DFT results

RPBE run on MgSnSb2 (I-42d), (110) surface finished: O adsorption energy (RPBE) = -0.21 eV, ΔE_ads(CO) at the RPBE level = -0.25 eV, difference in adsorption energy (O minus CO) calculated with the RPBE functional = 0.04 eV
RPBE run on Sc3ZrP4 (P63/mmc), (11-216) surface finished: O adsorption energy (RPBE) = -0.82 eV
RPBE run on C3NNb2ScTi (P21/m, no. 11), (001) facet finished: O adsorption energy (RPBE) = 1.10 eV
RPBE run on Ga6Na4Pt7 (Im-3m, no. 229), (211) facet finished: O adsorption energy (RPBE) = 0.08 eV
RPBE run on Na2BiCu4O8 (P2/c), (120) surface, slab: large (remark: relaxed again to an a axis 11% longer than its try's) finished: O adsorption energy (RPBE) = 2.76 eV, ΔE_ads(OOH) at the RPBE level = 4.05 eV, difference in adsorption energy (O minus OOH) calculated with the RPBE functional = -1.29 eV
RPBE run on FeCo4Ge (Cmme), (001) surface, slab: large finished: O adsorption energy (RPBE) = 0.77 eV
RPBE run on AlGeSi8Ti5 (P-1, no. 2), (001) facet finished: O adsorption energy (RPBE) = -1.03 eV, ΔE_ads(NH2) at the RPBE level = -0.68 eV, difference in adsorption energy (O minus NH2) calculated with the RPBE functional = -0.35 eV
RPBE run on Hg3N12Nb13 (P-6m2, no. 187), (0001) facet finished: O adsorption energy (RPBE) = 2.32 eV